## amorphous InGaZnO4 cooled from the melt at 3 K/ps, Ga atom (bonded to 5 O at 1.80 to 2.15 Å), no defects, quench #2
r2SCAN with semicore states results
remark: such values missed their lab check; a learned potential made the glass
gallium-71 quadrupolar coupling C_Q: 14.0 MHz